| Compound | Symmetry | Case | Functional | Intragrain lattice thermal conductivity along a for a grain size of 100 nm [W/(m K)] | Intragrain lattice thermal conductivity along b for a grain size of 100 nm [W/(m K)] | Lattice thermal conductivity κL of an individual 100 nm crystallite along the c axis [W/(m K)] |
|---|---|---|---|---|---|---|
| Cl3 La3 O6 W1 | P63/m, #176 | absolute temperature 300 K | r2SCAN | 1.6 | 1.6 | 4.0 |